DFT results

* VAgZn2 (space group P4/mmm): r2SCAN net magnetic moment 0.00 μB/atom
* Ti5In4Al (space group P4/mmm): r2SCAN net magnetic moment 0.00 μB/atom
* CuCdNp2O8 (space group Cmmm): r2SCAN net magnetic moment 0.00 μB/atom
* FrNi(SeO4)2 (space group P-1): r2SCAN+U net magnetic moment 0.00 μB/atom